PBEsol run on interstitial O at the Σ3 (112)[1-10] symmetric tilt grain boundary in diamond-cubic Si, q = 0, 1 solute atom per 1.45 nm² (remark: not checked against measurements) finished: segregation energy from an interstitial site in bulk Si (negative if bound) (most stable site) = -0.71 eV